crystal & symmetry & case & method & remark & result \\
\hline
tetragonal RuPt₂Ni₂Ga₅ & No. 99 & at 2 GPa & vdW-DF-C09 & - & density of states within about 0.2 eV of the Fermi level 0.434 states/eV per atom \\
orthorhombic HgGe₂SnS₄ & No. 65 & - & DFT-PBEsol & - & density of states within about 0.2 eV of the Fermi level 0.154 states/eV per atom \\
trigonal CaYCu₂Sn₂ & No. 164 & - & DFT-HSE06 & - & density of states within about 0.2 eV of the Fermi level 0.381 states/eV per atom \\
cubic IrRu₇ & No. 225 & +2.25% shear strain between [110] and [001] & DFT-PBEsol & - & density of states within about 0.2 eV of the Fermi level 0.981 states/eV per atom; energy relative to the unstrained cell 5.955 meV/atom; shear stress 6.226 GPa \\
orthorhombic ReMoSe₄ & No. 65 & - & rMS-RPBEl & - & density of states within about 0.2 eV of the Fermi level 0.578 states/eV per atom \\
tetragonal Hf₂OsIn & No. 123 & - & SCAN & doubtful & density of states within about 0.2 eV of the Fermi level 0.646 states/eV per atom; mean Fermi velocity 3.162 10⁵ m/s \\
Ta3MoW2C3 & P3m1 & - & DFT-HSE06 & - & density of states within about 0.2 eV of the Fermi level 0.254 states/eV per atom \\
rhombohedral Ta₅C₃Sb₂ & No. 166 & - & DFT-PBEsol & - & density of states within about 0.2 eV of the Fermi level 0.540 states/eV per atom \\
orthorhombic TaCr₂B₄ & No. 71 & - & DFT-r2SCAN & - & density of states within about 0.2 eV of the Fermi level 0.652 states/eV per atom \\
tetragonal YRh₂P₂ & No. 129 & - & OFR2 & - & density of states within about 0.2 eV of the Fermi level 0.504 states/eV per atom \\
VNb5Sn2 & P-4m2 & +1.6% biaxial strain in the (100) plane & DFT-PBEsol & doubtful: the cells may differ in a second way, such as a distortion that only some of them made, so their differences needn't come from the stated change & density of states within about 0.2 eV of the Fermi level 1.295 states/eV per atom; energy relative to the unstrained cell 4.728 meV/atom; mean in-plane stress, positive in tension 4.073 GPa \\
Zn8Ag & I4/mmm & - & DFT-r2SCAN & - & density of states within about 0.2 eV of the Fermi level 0.331 states/eV per atom \\